* La2FeGaC (P4/mmm, No. 123): PET-OMat-S (machine-learned potential) volume 21.3 Å³/atom
* CaLi4As2 (R-3m, No. 166): DFT (r2SCAN) volume 17.9 Å³/atom
* delta-TeSb2, at 1 GPa: r2SCAN+D3(BJ) volume 30.8 Å³/atom
* Zr6FeMg5 (Immm, No. 71): DFT-PBEsol volume 20.5 Å³/atom
* Sn3GeTe4 (P2/c): PET-OMat-S (machine-learned potential) volume 31.8 Å³/atom
* K2LiAg3V2O8 (P-4, No. 81): PET-OMat-S+D3(BJ) (machine-learned potential) volume 14.7 Å³/atom
* Sn3S2Te (Immm, No. 71): PET-OMAD-S (machine-learned potential) volume 26.1 Å³/atom
* Zr3TiC2Sn2 (P3m1, No. 156): PET-OMAD-S (machine-learned potential) volume 16.8 Å³/atom